First-principles data

r²SCAN predicts that a Zn atom (bonded to 5 O; 3.86 Å from the defect) at an O vacancy with one H 2.2 Å away (charge -1; as H on metal; the missing O was bonded to 2 Ga and 1 Zn; the metals nearest to the vacant site are Ga at 1.6 Å, Zn at 1.7 Å, Ga at 2.7 Å, Zn at 3.1 Å and Zn at 3.2 Å) in amorphous In-Ga-Zn-O (In:Ga:Zn = 1:1:2) (remark: not checked against measurements; a learned potential made the glass; metals trap two of the electrons, and in HSE06 such forms are almost never as stable as charge +1; includes a lasting rearrangement of the glass; without the cell's charged background, about 0.2 eV higher per unit of positive charge; with the core hole its sign may differ) has an initial-state Zn 1s core-level shift (CLS) from the mean Zn binding energy in the defect-free film of -0.49 eV and a Zn 1s BE shift (initial state only, same atom, defective minus pristine) of -0.25 eV.
ωB97X-D3(BJ) gives the pre-reaction complex of the gas-phase ligand exchange Pt(CH₂CHCH₂)₂ + Si₂H₆ → PtH(CH₂CHCH₂) + CH₂CHCH₂SiH₂SiH₃ (singlet) a separation of the silicon and carbon atoms between which the reaction forms a bond of 2.88 Å and a Mayer bond order of the new Si–C bond made by the reaction of 0.17.
DD-PBE0 on HSE06 geometries gives a hafnium dopant on an aluminum site adjacent to a titanium dopant on an aluminum site in AlN (charge +1, spin 1/2, about Cs symmetry) a spin population summed over all Al atoms of 0.05 electrons, a spin population summed over all Hf atoms of 0.03 electrons, a spin population summed over all N atoms of 0.10 electrons and a spin population summed over all Ti atoms of 0.82 electrons.
GGA-PBEsol predicts that the band of the Ge-Si stretch of SiH2 bonded to Cl and Ge (one mode per cell) at the reacting site after the step SiH2Cl2(g) → SiH2Cl* + Cl* (at two bonded surface atoms (bare Si and bare Ge)) on otherwise H-covered Si(110) (1.3 nm² cell) (remark: the product may have lower forms; less sure, as it couples to atoms that were held) has a vibrational frequency in the harmonic approximation of 320 1/cm.
r²SCAN predicts that In_Hf point defect close to the interface of amorphous HfO₂ on amorphous InGa₃Zn₂O₈ (1.4 Å into the amorphous HfO2 from interface 2, at a site bonded to 6 O, Fermi level at the VBM of amorphous InGa3Zn2O8, against tetragonal In and hcp Hf) (remark: one site in one model; not checked against measurements) has a ΔHf (q = 0) of 7.53 eV and a ΔHf (q = -1) of 7.72 eV.
r²SCAN on HSE06 geometries predicts that a chlorine dopant on a carbon site adjacent to a phosphorus dopant on a silicon site in 4H-SiC (4H polytype, charge +1, spin 1/2, on the hexagonal site of C and the hexagonal site of Si, about Cs symmetry, nucleus: Si with 3 C at 1.83 Å and 1 Cl at 2.46 Å, with the most spin) (remark: the isotropic part lacks core polarization) has an isotropic HFCC of ²⁹Si of -117 MHz and a silicon-29 dipolar hyperfine coupling constant (A∥ − A_iso)/2 of -42.5 MHz.
r²SCAN on HSE06 geometries predicts that silicon on the nitrogen site adjacent to a titanium dopant on a silicon site in β-Si₃N₄ (P6₃/m) (charge 0, spin 1/2, on the N site with 3 Si at a mean 1.73 Å, about Cs symmetry, nucleus: Si with 4 N at 1.71 to 1.75 Å, 3.48 Å from the atom with the most spin, mean of 2 alike) (remark: the isotropic part lacks core polarization) has an isotropic HFCC of ²⁹Si of -14.8 MHz and a silicon-29 dipolar hyperfine coupling constant (A∥ − A_iso)/2 of -0.89 MHz.
r²SCAN-D4//rev-vdW-DF2 predicts that the sublimation 1/2 Er2(C2H12B2N)6(s) → ErB6C6H36N3(g) (C2H12B2N has SMILES [BH3-][N+]([BH3-])(C)C) (molecular crystal, space group Pna21, 4 formula units per primitive cell, an ordered model of a disordered crystal) (remark: the same calculation in rev-vdW-DF2 missed its lab check on differences between like compounds) has a magnitude of the static lattice energy (vibrations neglected) of 100.3 kJ mol⁻¹ and a ΔH_sub(298 K) estimated as ΔE_static − 2RT of 95.3 kJ mol⁻¹.
RPBE on rescaled r²SCAN geometries predicts that interstitial H in Ti5Si3 (P63/mcm) (most stable site, H next to 6 Ti, H taken from H2 gas) (remark: not checked against measurements) has a solution energy E_sol excluding zero-point energy of -0.38 eV and an energy of dissolution (r2SCAN ZPVE included) of -0.38 eV.
HSE06 on r²SCAN+rVV10 geometries predicts that wurtzite AlN with Si on 6.25% of the cation sites and compensating vacancies on 2.08% of the cation sites ((0001) film at +3% biaxial strain, one quasi-random Al44Si3N48 cell, lowest unconstrained path found for polarization reversal in 48 formula units) (remark: not checked against measurements) has a ferroelectric switching energy barrier of 59.6 meV per formula unit.
r²SCAN gives cleavage on the (100) plane of HfO2 (P42/nmc) (tetragonal structure, cut between atomic planes 1.79 Å apart, with Hf and O outermost on both sides) (remark: not checked against measurements) a sum of the unrelaxed surface energies of the two cleavage faces (γ1 + γ2) of 5.00 J/m², a maximum traction under rigid separation of 36.4 GPa, a crack opening at the maximum of the traction–separation curve of 0.45 Å and an unrelaxed work of separation per bond broken of 1.44 eV.
binary-encounter-Bethe (BEB) theory on G0W0 levels//ωB97X-D3(BJ) gives gaseous SnMe(vinyl) (name: methyl(vinyl)tin) (remark: not checked against measurements) a total electron ionization cross section at 70 eV of 13.4 Å², a total electron ionization cross section at 100 eV of 12.6 Å², a total electron ionization cross section at 200 eV of 9.47 Å², a total electron ionization cross section at 500 eV of 5.33 Å² and a total electron ionization cross section at 1000 eV of 3.18 Å².